{"formula": "hexagonal Y₃CuSi₂Al₃", "sg": "P6̄2m", "case": "lattice parameters set to Y₃CuGa₂Al₃ values", "xc": "DFT (PBEsol)", "electronic DOS in a window of about ±0.2 eV centered on the Fermi energy [states/eV per atom]": 0.483}
{"formula": "trigonal ordered In₀.₅Al₀.₅N", "sg": "P3m1", "xc": "hybrid DFT (HSE06)", "theoretical smallest direct gap [eV]": 1.743, "lab value": "In0.5Al0.5N (alloy, wurtzite, P63mc): optical gap = 2.56 eV (film, sputtered on sapphire, degenerate n-type 10^20-10^21 cm-3, Burstein-Moss shifted)"}
{"formula": "rhombohedral ScIn₃AlN₅", "sg": "R3m", "xc": "DFT (PBEsol)", "hole eff. mass (directional harmonic avg.) [m_e]": 0.487, "shear modulus (VRH average) [GPa]": 54.00, "Young's modulus (Voigt–Reuss–Hill average) [GPa]": 144.4, "elastic tensor component C11 [GPa]": 234.6, "elastic tensor component C12 [GPa]": 106.1}
{"formula": "tetragonal W₃Si₄", "sg": "I4/mmm", "case": "[110]–[001] shear strain: +3.38%", "xc": "PET-OMat-S (machine-learned potential)", "E(ε) − E(0) [meV/atom]": 9.365, "shear stress component [GPa]": 6.382}